DFT results

AcIr3B2 (space group P6/mmm), (10-11) surface / DFT (r2SCAN) / surface energy γ 1.2 J m-2
CrO9SeU (space group No. 2), (110) facet / r²SCAN+rVV10 / depth of the valence band maximum below the vacuum level in semilocal DFT 8.66 eV / CBM depth below vacuum (semi-local functional) 6.45 eV
Al3Zr in the L1_2 structure at zirconium richness 0.65 / Quantum ESPRESSO (PBE, unrelaxed) / {100} area fraction 19.1 % / mean work function ⟨φ⟩ 4.26 eV
Au/GaP(110) interface with its 2-plane Si interlayer terminated by H on the Au side / our DFT code (r²SCAN) / electron barrier Φe 1.39 eV
M'-LuO4Ta / DFT (r2SCAN) / E_form -3.5 eV/atom
{Ca8Lu3Y1}[Hf8](Al12)O48 (dopant: Ce) / VASP (PBE) / host lattice constant 12.498 Å / emission energy 2.861 eV
STeTh (space group No. 198) / r²SCAN+rVV10 / magnetization M 0.0 μB/atom
TeZr3 (space group No. 82) / DFT (r2SCAN) / atomic volume 23 Å^3/atom
PtSi53 (space group No. 216) / DFT (r2SCAN) / magnetization M 0.0 μB/atom
YBiO4 (space group I41/amd) / r²SCAN+rVV10 / E_form -2.1 eV/atom
Cl5CsPb2 (space group No. 65) / r²SCAN+rVV10 / D_calc 4.49 g/cc / energy relative to competing phases 66 meV/atom / E_coh per atom 3.34 eV/atom
GaN: GaN with 2 N and 2 H added, in charge state +2, structure cbc3b8 / our DFT code (PBEsol) / energy referenced to the starting point 0.79 eV
AcCaGePt (space group No. 38) / DFT (r2SCAN) / atomic volume 27 Å^3/atom
AlReSi (space group No. 123) / DFT (r2SCAN) / E_form -0.4 eV/atom
HfO2 with an O vacancy on a threefold site next to Y (Δμ(O) = −3 eV) / our DFT code (r²SCAN, Freysoldt) / thermal trap depth of the first electron 1.70 eV / relaxation energy (1st e⁻) 1.02 eV / effective correlation energy U 0.864 eV / binding energy Eb 0.759 eV
C6Sr2Th (space group No. 139) / r²SCAN+rVV10 / E_form -0.1 eV/atom
F6IK (space group No. 148) / vdW-DF-cx / magnetization M 0.0 μB/atom
CuLuS2 (space group No. 156) / DFT (r2SCAN) / bulk modulus K 84 GPa
CRh3Sc (space group No. 221) / DFT (r2SCAN) / D_calc 9.01 g/cc / energy relative to competing phases 75 meV/atom / E_coh per atom 6.14 eV/atom / DOS(EF) 0.09 per eV per atom
Co2SnV (space group No. 225) / DFT (r2SCAN) / magnetization M 0.8 μB/atom [measured: saturation moment per atom 0.3 μB (L2_1)]
−2%-strained In2PSb / golden rule with model ε(q) on k·p from HSE with spin-orbit coupling, exact exchange interpolated by composition / log10 of the direct eeh Auger coefficient -26.64 cm⁶/s / log10 of the direct hole Auger coefficient Cp -26.15 cm⁶/s
CsKI2 (space group Fm-3m) / r²SCAN+rVV10 / E_form -1.7 eV/atom
AsCuGa2S2 (space group No. 119) / DFT (r2SCAN) / atomic volume 20 Å^3/atom
TiN: the TiN(001) surface with 2 O, 1 W and 3 H added, structure 7d3f46 / our DFT code (PBEsol) / energy referenced to the starting point -0.23 eV
BeIr3Pa (space group No. 221), (100) facet / DFT (r2SCAN) / surface energy γ 1.4 J m-2
SiMe(tBu)2(OMe), 200 °C / our DFT code (PBE-D3) / transition-state energy on oxide 1.02 eV / ΔEr on the oxide surface -0.35 eV / log10 of the coated area fraction on the slower surface -4.56
ZIF(Mg) functionalized with CH3 at ligand site 2 and having F at sites 4 and 5 / PBE perturbation theory with r²SCAN-D4 force constants / ε(0) 2.06
PrRuSi (space group No. 129), (001) facet / RPBE / RPBE-calculated hydrogen adsorption energy ΔE_H* -0.09 eV
BeF3In (space group No. 61) / r²SCAN+rVV10 / atomic volume 15 Å^3/atom
NiO/MnO/NiO/Ag(100) heterostructure (ε = +0.7%) / VASP (PBE+U) / work function Φ 3.71 eV / E_ord 49.6 meV / work per unit area to separate the interface into two free surfaces 0.512 J m-2
Ba2FeMnO6 (space group No. 38) / r²SCAN+U / calculated band-gap energy 0.5 eV
Si: silicon with 3 Si added, structure 8015c2 / DFT (r2SCAN) / energy referenced to the starting point -1.94 eV